Calculated properties

B2Ni3Sc [P6/mmm] | PBEsol | density of states within about 0.4 eV of the Fermi energy 0.590 states/eV per atom | max. Γ phonon freq. (computed cell) 684.7 cm^-1
As4In5P [R3m] | r2SCAN | atomic volume 27.9 A^3/atom
YInS2 [R-3m], on the lattice of ScInS2 | HSE06 | theoretical band gap 1.24 eV
Au2CaMgSn [I-4m2] | HISS | lowest Γ-point phonon frequency excluding acoustic modes (imaginary reported as negative) 52.11 cm^-1
Al5Y [P4/mmm] | HSE06 (remark: without LO-TO splitting) | top zone-centre optical mode 341 cm^-1
Pt3SSe2Te3 [P3m1] | LDA (VWN) (remark: doubtful) | density of states within about 0.2 eV of the Fermi energy 0.366 states/eV per atom
Ge2SnV [Pmc2_1] | r2SCAN (remark: doubtful) | density of states within about 0.2 eV of the Fermi energy 0.689 states/eV per atom
CuTa [P-6m2] | HSE06 | theoretical band gap 0.00 eV